1. CHF3 on the bare iridium (111) surface, intact molecule, surface coverage 0.98 nm^-2: r²SCAN+rVV10 shortest nonbonded distance from adsorbate F to surface Ir 3.17 Å, largest change in C-F bond length on adsorption -0.005 Å, largest change in C-H bond length on adsorption 0.003 Å